First-principles data

Compound & System & Functional & Remark & Infrared intensity (per cell, field normal to the surface) [km/mol] \\
\hline
α-cristobalite SiO2(101) with 4.9 single silanols per nm² & band of the rock of CH3 bonded to Si (the highest in wavenumber of 3 such; 3 modes per cell) at the reacting site after the step Hf-O-H* + SiMe3(NMe2) → Hf-O-SiMe3* + HNMe2 (earlier: HfCl4 binds at O-H and loses Cl as HCl, then H2O replaces the grafted group's Cl with OH, releasing HCl (three times)), 1.6 nm² cell & rev-vdW-DF2 & not checked against measurements; another conformer than in r2SCAN+rVV10; the product may have lower forms & 90 \\